LDA gives As$_{4}$S$_{2}$Se$_{2}$BrCl$_{3}$ [Pm] (remark: doubtful: it includes the strain energy of another functional's geometry) a mixing energy relative to As$_{2}$SSeBr$_{2}$ and As$_{2}$SSeCl$_{2}$ in the P21/m structure of 0.530 meV atom⁻¹.
PBE+D3(BJ) gives As$_{2}$SSeBrCl [Pm] a mixing energy relative to As$_{2}$SSeBr$_{2}$ and As$_{2}$SSeCl$_{2}$ in the P21/m structure of 1.742 meV atom⁻¹.